DFT results

formula	symmetry	method	result
La12Co5In	Immm, no. 71	r²SCAN	ρλ along the worst axis 47.1 ×10⁻¹⁶ Ω m²; transport spin polarization Pt -2 %
NbNiSn	P63/mmc	r²SCAN	density of states at the Fermi level 0.68 per eV per atom